Relaxed structures from a DFT study of these cases:
- a 2-atom Sb cluster on bare InP(110)
- a single Sb adatom on bare InP(110)
- a 3-atom Sb cluster on bare InP(110)
- a 4-atom Sb cluster on bare InP(110)
- a 5-atom Sb cluster on bare InP(110)
- a 6-atom Sb cluster on bare InP(110)

They can include metastable forms and reference structures, such as a clean host or a free molecule. Learned potentials proposed many of the starting structures, and made any amorphous part.

A slab (In30P30Sb5, net moment 1 μB), relaxed in PBEsol with the first 24 atoms held:
65
Lattice="12.4857 0 0 0 11.7716 0 0 0 27.3" pbc="T T F"
P 2.081 1.657 2.001
P 6.243 1.657 2.001
P 10.405 1.657 2.001
P 2.081 7.543 2.001
P 6.243 7.543 2.001
P 10.405 7.543 2.001
In 0 0.414 2.651
In 4.162 0.414 2.651
In 8.324 0.414 2.651
In 0 6.3 2.651
In 4.162 6.3 2.651
In 8.324 6.3 2.651
In 2.081 2.927 4.232
In 6.243 2.927 4.232
In 10.405 2.927 4.232
In 2.081 8.813 4.232
In 6.243 8.813 4.232
In 10.405 8.813 4.232
P 0 4.406 4.312
P 4.162 4.406 4.312
P 8.324 4.406 4.312
P 0 10.292 4.312
P 4.162 10.292 4.312
P 8.324 10.292 4.312
In 4.137 0.096 6.329
P 2.062 7.314 6.316
P 6.251 7.355 6.347
In 8.384 0.044 6.365
P 2.034 1.526 6.383
P 6.271 1.49 6.357
P 10.442 1.557 6.414
In 12.455 5.848 6.422
In 4.17 5.865 6.425
In 8.328 5.858 6.431
P 10.397 7.37 6.39
In 12.469 11.763 6.407
In 2.125 8.847 8.315
In 6.229 8.933 8.344
P 4.144 10.344 8.311
P 8.368 10.304 8.418
In 6.223 2.891 8.489
P 4.143 4.341 8.477
P 8.294 4.405 8.524
P 12.468 10.257 8.484
In 2.095 2.837 8.594
In 10.411 2.991 8.574
P 0.059 4.455 8.577
In 10.387 8.732 8.566
In 8.428 0.369 10.125
In 12.468 0.411 10.133
In 12.445 6.399 10.239
P 6.273 7.403 10.322
P 6.063 1.236 10.516
In 4.288 5.806 10.53
P 2.301 7.484 10.483
In 3.798 11.526 10.516
In 8.375 5.912 10.602
P 2.069 1.599 10.818
P 10.407 1.695 10.813
P 10.343 7.564 10.842
Sb 3.024 9.235 12.227
Sb 5.721 8.336 12.61
Sb 5.813 2.51 12.675
Sb 7.642 4.616 13.045
Sb 4.955 5.596 13.289

A slab (In30P30Sb5, net moment 1 μB), relaxed in rev-vdW-DF2 with the first 24 atoms held:
65
Lattice="12.4857 0 0 0 11.7716 0 0 0 27.3" pbc="T T F"
P 2.081 1.657 2.001
P 6.243 1.657 2.001
P 10.405 1.657 2.001
P 2.081 7.543 2.001
P 6.243 7.543 2.001
P 10.405 7.543 2.001
In 0 0.414 2.651
In 4.162 0.414 2.651
In 8.324 0.414 2.651
In 0 6.3 2.651
In 4.162 6.3 2.651
In 8.324 6.3 2.651
In 2.081 2.927 4.232
In 6.243 2.927 4.232
In 10.405 2.927 4.232
In 2.081 8.813 4.232
In 6.243 8.813 4.232
In 10.405 8.813 4.232
P 0 4.406 4.312
P 4.162 4.406 4.312
P 8.324 4.406 4.312
P 0 10.292 4.312
P 4.162 10.292 4.312
P 8.324 10.292 4.312
P 2.061 7.315 6.348
In 8.384 0.035 6.401
In 4.134 0.083 6.369
P 2.032 1.536 6.42
P 6.27 1.499 6.394
P 10.441 1.565 6.45
P 6.249 7.361 6.38
P 10.398 7.372 6.424
In 12.468 11.75 6.447
In 4.171 5.848 6.47
In 8.327 5.844 6.472
In 12.453 5.83 6.463
In 2.126 8.826 8.385
In 6.224 8.915 8.417
P 4.139 10.353 8.392
P 8.373 10.296 8.474
In 6.222 2.874 8.569
P 4.143 4.348 8.567
P 8.291 4.413 8.605
P 0.051 4.456 8.649
In 10.393 8.707 8.638
P 12.469 10.262 8.558
In 2.094 2.824 8.67
In 10.403 2.97 8.654
In 8.439 0.316 10.255
In 12.466 0.396 10.271
In 12.439 6.372 10.384
P 6.268 7.407 10.437
P 6.066 1.21 10.627
P 2.304 7.476 10.59
In 3.78 11.514 10.635
In 4.293 5.769 10.688
In 8.38 5.899 10.73
P 2.068 1.632 10.942
P 10.396 1.705 10.948
P 10.339 7.592 10.97
Sb 2.982 9.236 12.37
Sb 5.745 8.397 12.735
Sb 5.858 2.425 12.84
Sb 7.679 4.576 13.199
Sb 4.995 5.645 13.483

A slab (In30P30Sb5, net moment 1 μB), relaxed in PBEsol with the first 24 atoms held:
65
Lattice="12.4857 0 0 0 11.7716 0 0 0 27.3" pbc="T T F"
P 2.081 1.657 2.001
P 6.243 1.657 2.001
P 10.405 1.657 2.001
P 2.081 7.543 2.001
P 6.243 7.543 2.001
P 10.405 7.543 2.001
In 0 0.414 2.651
In 4.162 0.414 2.651
In 8.324 0.414 2.651
In 0 6.3 2.651
In 4.162 6.3 2.651
In 8.324 6.3 2.651
In 2.081 2.927 4.232
In 6.243 2.927 4.232
In 10.405 2.927 4.232
In 2.081 8.813 4.232
In 6.243 8.813 4.232
In 10.405 8.813 4.232
P 0 4.406 4.312
P 4.162 4.406 4.312
P 8.324 4.406 4.312
P 0 10.292 4.312
P 4.162 10.292 4.312
P 8.324 10.292 4.312
P 6.259 1.431 6.331
In 4.128 0.011 6.403
P 2.03 1.467 6.369
P 10.419 1.504 6.391
In 4.149 5.932 6.36
In 8.356 5.935 6.373
In 12.478 5.9 6.401
P 2.071 7.41 6.391
P 6.248 7.393 6.351
P 10.421 7.431 6.413
In 12.453 11.719 6.431
In 8.366 11.759 6.395
P 4.168 4.29 8.271
In 6.312 2.941 8.36
P 8.337 4.459 8.402
In 6.163 8.909 8.394
In 2.122 2.811 8.542
In 10.402 2.972 8.504
P 0.053 4.39 8.468
In 2.139 8.908 8.476
P 8.314 10.306 8.515
P 12.439 10.252 8.559
P 4.163 10.446 8.563
In 10.335 8.716 8.658
In 0.054 0.464 10.137
In 8.459 0.479 10.111
In 12.278 6.207 10.191
In 4.184 5.658 10.349
P 6.132 7.304 10.352
P 2.153 7.227 10.457
In 8.227 5.736 10.619
P 6.353 1.773 10.658
In 4.131 0.136 10.764
P 2.089 1.729 10.85
P 10.473 1.751 10.779
P 10.223 7.398 10.889
Sb 7.182 3.577 12.335
Sb 5.585 8.804 12.29
Sb 2.713 8.547 12.534
Sb 4.42 4.306 12.758
Sb 4.466 6.83 14.078

A slab (In30P30Sb5, net moment 1 μB), relaxed in rev-vdW-DF2 with the first 24 atoms held:
65
Lattice="12.4857 0 0 0 11.7716 0 0 0 27.3" pbc="T T F"
P 2.081 1.657 2.001
P 6.243 1.657 2.001
P 10.405 1.657 2.001
P 2.081 7.543 2.001
P 6.243 7.543 2.001
P 10.405 7.543 2.001
In 0 0.414 2.651
In 4.162 0.414 2.651
In 8.324 0.414 2.651
In 0 6.3 2.651
In 4.162 6.3 2.651
In 8.324 6.3 2.651
In 2.081 2.927 4.232
In 6.243 2.927 4.232
In 10.405 2.927 4.232
In 2.081 8.813 4.232
In 6.243 8.813 4.232
In 10.405 8.813 4.232
P 0 4.406 4.312
P 4.162 4.406 4.312
P 8.324 4.406 4.312
P 0 10.292 4.312
P 4.162 10.292 4.312
P 8.324 10.292 4.312
P 6.262 1.438 6.367
P 2.03 1.472 6.403
P 10.42 1.509 6.426
In 4.148 5.916 6.401
In 8.354 5.919 6.418
In 12.478 5.887 6.442
P 2.071 7.417 6.425
P 6.246 7.399 6.385
P 10.42 7.434 6.449
In 8.368 11.743 6.435
In 4.13 11.77 6.443
In 12.453 11.705 6.47
In 6.317 2.925 8.437
P 4.169 4.294 8.352
P 0.057 4.391 8.541
P 8.339 4.47 8.491
In 2.147 8.896 8.546
In 6.15 8.896 8.467
In 2.125 2.788 8.616
In 10.402 2.954 8.577
P 12.436 10.246 8.627
P 8.315 10.296 8.582
P 4.16 10.467 8.644
In 10.335 8.686 8.738
In 8.465 0.446 10.239
In 0.05 0.437 10.266
In 12.282 6.171 10.339
In 4.182 5.633 10.471
P 6.133 7.306 10.464
P 2.159 7.237 10.578
P 6.348 1.761 10.768
In 8.234 5.719 10.756
In 4.119 0.111 10.923
P 10.474 1.766 10.903
P 2.077 1.752 10.97
P 10.228 7.415 11.027
Sb 5.625 8.805 12.437
Sb 7.184 3.547 12.494
Sb 2.703 8.584 12.669
Sb 4.39 4.29 12.917
Sb 4.457 6.839 14.244

A slab (In30P30Sb6), relaxed in r2SCAN+rVV10 with the first 24 atoms held:
66
Lattice="12.4857 0 0 0 11.7716 0 0 0 27.3" pbc="T T F"
P 2.081 1.657 2.001
P 6.243 1.657 2.001
P 10.405 1.657 2.001
P 2.081 7.543 2.001
P 6.243 7.543 2.001
P 10.405 7.543 2.001
In 0 0.414 2.651
In 4.162 0.414 2.651
In 8.324 0.414 2.651
In 0 6.3 2.651
In 4.162 6.3 2.651
In 8.324 6.3 2.651
In 2.081 2.927 4.232
In 6.243 2.927 4.232
In 10.405 2.927 4.232
In 2.081 8.813 4.232
In 6.243 8.813 4.232
In 10.405 8.813 4.232
P 0 4.406 4.312
P 4.162 4.406 4.312
P 8.324 4.406 4.312
P 0 10.292 4.312
P 4.162 10.292 4.312
P 8.324 10.292 4.312
In 0.011 -0.001 6.42
In 4.153 0.002 6.41
In 8.328 0 6.42
P 2.075 1.519 6.4
P 6.244 1.475 6.354
P 10.415 1.504 6.396
In 0.002 5.888 6.399
In 4.19 5.911 6.391
In 8.326 5.86 6.398
P 2.084 7.367 6.382
P 6.281 7.37 6.372
P 10.397 7.364 6.356
In 10.359 8.941 8.349
P 4.191 4.435 8.436
P 4.217 10.17 8.386
In 6.215 2.87 8.479
In 2.085 3.04 8.485
P 8.316 4.373 8.479
P 12.429 4.474 8.539
In 2.096 8.797 8.507
P 0.015 10.296 8.494
P 8.247 10.345 8.518
In 10.386 2.842 8.591
In 6.259 8.677 8.575
In 8.177 6.215 10.159
In 0.024 6.354 10.221
P 2.18 1.321 10.341
In 4.306 11.632 10.417
In 12.406 0.119 10.517
P 6.296 1.469 10.613
P 10.301 7.566 10.569
In 4.473 5.576 10.697
P 2.27 7.359 10.71
In 8.743 11.672 10.692
P 10.473 1.734 10.822
P 6.194 7.492 10.883
Sb 5.285 3.108 12.35
Sb 9.696 9.293 12.4
Sb 2.656 1.894 12.762
Sb 1.96 8.764 12.929
Sb 12.224 10.528 12.956
Sb 3.837 10.981 13.126

A slab (In30P30Sb6), relaxed in r2SCAN+rVV10 with the first 24 atoms held:
66
Lattice="12.4857 0 0 0 11.7716 0 0 0 27.3" pbc="T T F"
P 2.081 1.657 2.001
P 6.243 1.657 2.001
P 10.405 1.657 2.001
P 2.081 7.543 2.001
P 6.243 7.543 2.001
P 10.405 7.543 2.001
In 0 0.414 2.651
In 4.162 0.414 2.651
In 8.324 0.414 2.651
In 0 6.3 2.651
In 4.162 6.3 2.651
In 8.324 6.3 2.651
In 2.081 2.927 4.232
In 6.243 2.927 4.232
In 10.405 2.927 4.232
In 2.081 8.813 4.232
In 6.243 8.813 4.232
In 10.405 8.813 4.232
P 0 4.406 4.312
P 4.162 4.406 4.312
P 8.324 4.406 4.312
P 0 10.292 4.312
P 4.162 10.292 4.312
P 8.324 10.292 4.312
P 2.053 1.447 6.31
P 6.273 1.419 6.32
In 4.175 5.971 6.336
P 10.42 1.496 6.414
In 8.36 5.86 6.429
In 12.442 5.91 6.39
P 2.057 7.379 6.367
P 6.296 7.387 6.362
P 10.383 7.437 6.437
In 8.372 11.734 6.436
In 4.143 11.755 6.431
In 12.471 11.717 6.457
P 4.161 4.368 8.251
In 2.078 2.933 8.36
In 6.2 2.905 8.357
In 6.186 8.883 8.421
P 8.324 4.383 8.544
P 12.464 4.392 8.452
In 2.155 8.798 8.494
P 4.149 10.353 8.544
In 10.433 2.831 8.623
In 10.417 8.88 8.6
P 0.055 10.281 8.572
P 8.293 10.372 8.622
In 12.407 6.189 10.197
In 8.407 6.287 10.234
P 2.247 1.404 10.332
In 8.396 0.527 10.352
In 4.375 5.491 10.479
P 2.282 7.089 10.499
P 6.116 7.393 10.515
P 6.052 1.607 10.572
In 0.096 0.01 10.685
P 10.552 1.639 10.89
P 10.45 7.585 10.871
In 4.254 11.483 10.935
Sb 5.315 3.41 12.27
Sb 5.428 9.139 12.278
Sb 2.509 2.684 12.477
Sb 2.714 8.161 12.756
Sb 0.933 10.432 13.111
Sb 3.227 0.227 13.699

A slab (In30P30Sb6), relaxed in r2SCAN+rVV10 with the first 24 atoms held:
66
Lattice="12.4857 0 0 0 11.7716 0 0 0 27.3" pbc="T T F"
P 2.081 1.657 2.001
P 6.243 1.657 2.001
P 10.405 1.657 2.001
P 2.081 7.543 2.001
P 6.243 7.543 2.001
P 10.405 7.543 2.001
In 0 0.414 2.651
In 4.162 0.414 2.651
In 8.324 0.414 2.651
In 0 6.3 2.651
In 4.162 6.3 2.651
In 8.324 6.3 2.651
In 2.081 2.927 4.232
In 6.243 2.927 4.232
In 10.405 2.927 4.232
In 2.081 8.813 4.232
In 6.243 8.813 4.232
In 10.405 8.813 4.232
P 0 4.406 4.312
P 4.162 4.406 4.312
P 8.324 4.406 4.312
P 0 10.292 4.312
P 4.162 10.292 4.312
P 8.324 10.292 4.312
In 12.477 0.081 6.35
P 10.38 7.337 6.337
P 2.094 7.351 6.344
In 4.213 0.016 6.392
P 2.12 1.491 6.369
P 6.272 1.545 6.424
P 10.367 1.514 6.384
In 8.297 5.842 6.438
In 0 5.884 6.396
In 4.173 5.85 6.441
P 6.24 7.372 6.398
In 8.31 11.761 6.41
In 10.458 8.871 8.348
P 12.464 4.335 8.396
In 2.043 8.869 8.382
P 0.005 10.356 8.363
In 2.063 2.901 8.505
P 4.143 4.409 8.541
P 4.174 10.276 8.461
P 8.31 10.278 8.502
In 10.421 2.836 8.592
In 6.246 2.976 8.594
P 8.382 4.457 8.605
In 6.235 8.743 8.575
In 4.214 0.336 10.179
In 8.287 0.413 10.179
In 8.323 6.396 10.292
P 2.099 7.292 10.36
In 0.09 5.729 10.485
P 10.668 7.502 10.512
P 1.896 1.313 10.581
In 4.274 5.907 10.632
In 12.136 11.541 10.584
P 10.385 1.609 10.829
P 6.206 1.672 10.838
P 6.222 7.587 10.854
Sb 11.46 9.204 12.302
Sb 1.791 8.531 12.5
Sb 1.967 2.509 12.852
Sb 12.29 4.399 12.922
Sb 3.958 4.572 13.116
Sb 1.76 6.141 14.154

A slab (In30P30Sb6), relaxed in r2SCAN+rVV10 with the first 24 atoms held:
66
Lattice="12.4857 0 0 0 11.7716 0 0 0 27.3" pbc="T T F"
P 2.081 1.657 2.001
P 6.243 1.657 2.001
P 10.405 1.657 2.001
P 2.081 7.543 2.001
P 6.243 7.543 2.001
P 10.405 7.543 2.001
In 0 0.414 2.651
In 4.162 0.414 2.651
In 8.324 0.414 2.651
In 0 6.3 2.651
In 4.162 6.3 2.651
In 8.324 6.3 2.651
In 2.081 2.927 4.232
In 6.243 2.927 4.232
In 10.405 2.927 4.232
In 2.081 8.813 4.232
In 6.243 8.813 4.232
In 10.405 8.813 4.232
P 0 4.406 4.312
P 4.162 4.406 4.312
P 8.324 4.406 4.312
P 0 10.292 4.312
P 4.162 10.292 4.312
P 8.324 10.292 4.312
P 2.095 1.427 6.328
In 12.453 0.007 6.4
P 6.268 1.481 6.381
P 10.362 1.47 6.374
In 4.187 5.93 6.382
In 8.323 5.9 6.406
In 12.475 5.931 6.375
P 2.087 7.404 6.368
P 6.258 7.423 6.418
P 10.401 7.425 6.414
In 8.305 11.705 6.439
In 4.204 11.75 6.401
P 0.006 4.353 8.336
In 2.111 2.943 8.355
P 4.18 4.398 8.371
In 2.036 8.902 8.441
In 6.254 2.938 8.496
In 10.451 2.854 8.529
P 8.365 4.388 8.468
In 10.457 8.911 8.526
P 4.174 10.302 8.527
P 0.016 10.433 8.548
P 8.267 10.243 8.576
In 6.172 8.679 8.685
In 4.293 0.442 10.158
In 8.367 0.445 10.165
In 8.135 6.186 10.216
In 0.002 5.722 10.444
P 2.028 7.284 10.375
P 10.442 7.277 10.543
P 2.151 1.715 10.622
In 4.051 5.665 10.574
In 12.404 0.165 10.665
P 6.303 1.743 10.794
P 10.407 1.731 10.812
P 6.051 7.335 10.903
Sb 2.949 3.507 12.349
Sb 2.323 8.48 12.576
Sb 0.228 4.332 12.838
Sb 10.618 8.293 12.897
Sb 0.163 10.312 12.976
Sb 0.419 6.888 14.093

A slab (In30P30Sb6), relaxed in PBEsol with the first 24 atoms held:
66
Lattice="12.4857 0 0 0 11.7716 0 0 0 27.3" pbc="T T F"
P 2.081 1.657 2.001
P 6.243 1.657 2.001
P 10.405 1.657 2.001
P 2.081 7.543 2.001
P 6.243 7.543 2.001
P 10.405 7.543 2.001
In 0 0.414 2.651
In 4.162 0.414 2.651
In 8.324 0.414 2.651
In 0 6.3 2.651
In 4.162 6.3 2.651
In 8.324 6.3 2.651
In 2.081 2.927 4.232
In 6.243 2.927 4.232
In 10.405 2.927 4.232
In 2.081 8.813 4.232
In 6.243 8.813 4.232
In 10.405 8.813 4.232
P 0 4.406 4.312
P 4.162 4.406 4.312
P 8.324 4.406 4.312
P 0 10.292 4.312
P 4.162 10.292 4.312
P 8.324 10.292 4.312
P 6.242 1.478 6.349
P 10.395 7.366 6.348
In 0.01 0.005 6.411
In 4.151 0.009 6.402
In 8.327 0.007 6.41
P 2.072 1.522 6.395
P 10.413 1.505 6.389
In 0.001 5.896 6.39
In 4.189 5.916 6.383
In 8.324 5.868 6.388
P 2.083 7.368 6.375
P 6.278 7.373 6.365
In 10.358 8.946 8.334
P 4.191 4.435 8.424
P 4.217 10.17 8.371
In 6.214 2.874 8.47
In 2.084 3.043 8.475
P 8.317 4.369 8.456
P 12.428 4.475 8.521
In 2.095 8.799 8.493
P 0.014 10.298 8.478
P 8.244 10.346 8.502
In 10.388 2.846 8.577
In 6.26 8.68 8.56
In 8.178 6.226 10.117
In 0.032 6.374 10.179
P 2.174 1.315 10.317
In 4.3 11.638 10.391
In 12.398 0.126 10.485
P 10.302 7.568 10.544
P 6.292 1.466 10.595
In 4.481 5.586 10.669
P 2.283 7.362 10.69
In 8.742 11.682 10.66
P 10.472 1.741 10.807
P 6.2 7.5 10.864
Sb 5.261 3.101 12.318
Sb 9.697 9.303 12.357
Sb 2.641 1.893 12.737
Sb 1.944 8.782 12.889
Sb 12.213 10.542 12.932
Sb 3.809 10.997 13.103

A slab (In30P30Sb6), relaxed in rev-vdW-DF2 with the first 24 atoms held:
66
Lattice="12.4857 0 0 0 11.7716 0 0 0 27.3" pbc="T T F"
P 2.081 1.657 2.001
P 6.243 1.657 2.001
P 10.405 1.657 2.001
P 2.081 7.543 2.001
P 6.243 7.543 2.001
P 10.405 7.543 2.001
In 0 0.414 2.651
In 4.162 0.414 2.651
In 8.324 0.414 2.651
In 0 6.3 2.651
In 4.162 6.3 2.651
In 8.324 6.3 2.651
In 2.081 2.927 4.232
In 6.243 2.927 4.232
In 10.405 2.927 4.232
In 2.081 8.813 4.232
In 6.243 8.813 4.232
In 10.405 8.813 4.232
P 0 4.406 4.312
P 4.162 4.406 4.312
P 8.324 4.406 4.312
P 0 10.292 4.312
P 4.162 10.292 4.312
P 8.324 10.292 4.312
P 2.073 1.529 6.431
P 6.24 1.48 6.382
P 10.412 1.508 6.423
In 0 5.883 6.43
In 4.188 5.903 6.424
In 8.322 5.857 6.424
P 2.081 7.375 6.411
P 6.276 7.381 6.401
P 10.394 7.373 6.383
In 4.148 11.765 6.442
In 0.012 11.762 6.453
In 8.326 11.761 6.452
In 10.352 8.934 8.407
P 4.217 10.168 8.447
In 6.202 2.86 8.536
P 8.313 4.364 8.514
P 4.188 4.453 8.512
In 2.086 3.029 8.554
P 12.421 4.468 8.586
In 6.266 8.663 8.636
In 2.088 8.783 8.571
P 0.01 10.307 8.561
P 8.242 10.36 8.589
In 10.383 2.819 8.654
In 8.167 6.189 10.244
In 0.032 6.327 10.324
P 2.184 1.308 10.436
In 4.309 11.605 10.519
In 12.394 0.112 10.62
P 6.298 1.467 10.697
P 10.296 7.561 10.65
In 4.483 5.574 10.808
P 2.283 7.363 10.809
In 8.738 11.673 10.804
P 10.472 1.767 10.933
P 6.2 7.521 10.989
Sb 5.304 3.107 12.464
Sb 9.656 9.269 12.511
Sb 2.639 1.915 12.876
Sb 1.963 8.745 13.062
Sb 12.201 10.518 13.085
Sb 3.842 10.994 13.261

A slab (In30P30Sb6), relaxed in PBEsol with the first 24 atoms held:
66
Lattice="12.4857 0 0 0 11.7716 0 0 0 27.3" pbc="T T F"
P 2.081 1.657 2.001
P 6.243 1.657 2.001
P 10.405 1.657 2.001
P 2.081 7.543 2.001
P 6.243 7.543 2.001
P 10.405 7.543 2.001
In 0 0.414 2.651
In 4.162 0.414 2.651
In 8.324 0.414 2.651
In 0 6.3 2.651
In 4.162 6.3 2.651
In 8.324 6.3 2.651
In 2.081 2.927 4.232
In 6.243 2.927 4.232
In 10.405 2.927 4.232
In 2.081 8.813 4.232
In 6.243 8.813 4.232
In 10.405 8.813 4.232
P 0 4.406 4.312
P 4.162 4.406 4.312
P 8.324 4.406 4.312
P 0 10.292 4.312
P 4.162 10.292 4.312
P 8.324 10.292 4.312
In 12.475 0.085 6.342
P 10.379 7.338 6.331
P 2.092 7.354 6.339
In 4.212 0.022 6.384
P 2.118 1.491 6.362
P 6.271 1.547 6.417
P 10.366 1.514 6.377
In -0.001 5.891 6.386
In 4.173 5.858 6.432
In 8.295 5.851 6.427
P 6.237 7.376 6.392
In 8.308 11.767 6.403
In 10.457 8.875 8.335
P 12.463 4.332 8.377
In 2.041 8.87 8.375
P 4.172 10.273 8.445
P 0.005 10.357 8.351
In 2.064 2.902 8.492
P 4.141 4.41 8.527
P 8.31 10.281 8.49
In 10.419 2.838 8.577
In 6.247 2.983 8.576
P 8.385 4.459 8.585
In 6.236 8.749 8.562
In 4.217 0.353 10.138
In 8.293 0.433 10.143
In 8.32 6.411 10.252
P 2.096 7.287 10.344
In 0.088 5.73 10.457
P 10.671 7.499 10.489
P 1.893 1.311 10.558
In 4.273 5.914 10.604
In 12.136 11.546 10.562
P 10.393 1.62 10.816
P 6.209 1.683 10.815
P 6.218 7.59 10.834
Sb 11.456 9.202 12.27
Sb 1.773 8.513 12.487
Sb 1.967 2.513 12.821
Sb 12.281 4.381 12.885
Sb 3.944 4.579 13.086
Sb 1.737 6.121 14.129

A slab (In30P30Sb6), relaxed in rev-vdW-DF2 with the first 24 atoms held:
66
Lattice="12.4857 0 0 0 11.7716 0 0 0 27.3" pbc="T T F"
P 2.081 1.657 2.001
P 6.243 1.657 2.001
P 10.405 1.657 2.001
P 2.081 7.543 2.001
P 6.243 7.543 2.001
P 10.405 7.543 2.001
In 0 0.414 2.651
In 4.162 0.414 2.651
In 8.324 0.414 2.651
In 0 6.3 2.651
In 4.162 6.3 2.651
In 8.324 6.3 2.651
In 2.081 2.927 4.232
In 6.243 2.927 4.232
In 10.405 2.927 4.232
In 2.081 8.813 4.232
In 6.243 8.813 4.232
In 10.405 8.813 4.232
P 0 4.406 4.312
P 4.162 4.406 4.312
P 8.324 4.406 4.312
P 0 10.292 4.312
P 4.162 10.292 4.312
P 8.324 10.292 4.312
In 4.212 0.01 6.423
In 12.473 0.073 6.382
P 2.117 1.497 6.398
P 10.362 1.521 6.414
In -0.001 5.876 6.426
P 10.378 7.343 6.365
P 2.092 7.359 6.375
P 6.237 7.38 6.429
In 8.305 11.753 6.443
P 6.269 1.554 6.453
In 4.172 5.843 6.473
In 8.294 5.836 6.468
In 2.035 8.856 8.448
In 10.46 8.861 8.407
P 0.002 10.372 8.436
P 12.462 4.334 8.453
P 4.175 10.271 8.511
In 2.066 2.884 8.569
P 4.141 4.416 8.606
In 6.238 8.726 8.64
P 8.309 10.285 8.562
In 10.416 2.821 8.653
In 6.245 2.963 8.655
P 8.38 4.462 8.659
In 4.223 0.315 10.276
In 8.29 0.414 10.282
In 8.314 6.388 10.4
P 2.1 7.289 10.46
In 0.097 5.699 10.583
P 10.679 7.494 10.596
P 1.89 1.302 10.676
In 4.281 5.893 10.736
In 12.122 11.535 10.694
P 10.39 1.648 10.942
P 6.202 1.698 10.949
P 6.212 7.617 10.966
Sb 11.436 9.196 12.419
Sb 1.802 8.543 12.616
Sb 1.97 2.475 12.975
Sb 12.272 4.374 13.042
Sb 3.979 4.553 13.24
Sb 1.759 6.134 14.291
